Calculated properties

When RaAg2GeS4 (I-42m) is calculated with r²SCAN+rVV10, the density is 5.55 g/cm³, the energy above competing phases is -26 meV/atom and the cohesive energy is 3.94 eV/atom.

When Zn3Ni4Sb2O12 (C2/c) is calculated with r²SCAN+U, the density is 6.19 g/cm³ and the energy above competing phases is -16 meV/atom.